Computed values

BaPbTiSnO6 (F-43m, no. 216) / GGA-PBE (remark: doubtful) / hole mass (harmonic mean over directions): 1.346 m_e
(100) FeCoB2 surface (Pmn21, no. 31), 9.0-Å-thick slab / GGA-PBEsol / mean distance to the nearest neighbour: 1.926 Å / distance between the film's outermost nuclei: 7.414 Å / shortest distance between two atoms: 1.791 Å